First-principles data

hexagonal MoS$_{2}$(0001)/Cu$_{3}$VS$_{4}$(110) was studied in r2SCAN+rVV10, where its work of separation equals 0.49 J/m², its shortest distance across equals 2.18 Å and its interface dipole equals -0.22 eV.

a crystalline MoTaN$_{2}$/amorphous HfO$_{2}$ stack was studied in DFT-r2SCAN (remark: a learned potential made the glass), where its work function of the parted electrode equals 4.850 eV and its unrelaxed work of separation equals 1.692 J/m².

Within r2SCAN with HSE06 band edges, the CoSi/O-terminated diamond(001) interface (remark: this method failed its lab check) is found to have an electron barrier of 2.71 eV and a hole barrier of 2.59 eV.

Within r2SCAN+rVV10 with HSE06 band edges, Fm-3m HfO2(111) on R-3m KLaO2(0001) is found to have a valence offset (film less substrate) of -4.21 eV and a conduction offset (film less substrate) of -3.91 eV.

Within r2SCAN+rVV10 with HSE06 band edges, a film of Mo(100) on PtS(101) (remark: this method failed a lab check: a barrier's change between two metals on one substrate) is found to have an electron barrier of 0.86 eV and a hole barrier of 0.70 eV.

the NiZn/GaAs(001) interface was studied in DFT-r2SCAN, where its interface energy equals 0.95 J/m².

Within a dielectric-dependent hybrid with spin–orbit coupling, the NaNbO$_{3}$/AgTaO$_{3}$ heterojunction grown on AgTaO$_{3}$(001) is found to have a hole barrier from the first layer into the second of -0.604 eV, a computed first layer's gap of 3.394 eV and a computed second layer's gap of 3.324 eV.

Ba$_{2}$Nb$_{5}$O$_{9}$(001)/Ba$_{3}$SnO(100) was studied in r2SCAN+rVV10, where its work of separation equals 1.53 J/m², its shortest distance across equals 2.29 Å and its contact potential equals 0.79 eV.